- trigonal Au4Ta5C3 (P3m1): r2SCAN bulk modulus 211 GPa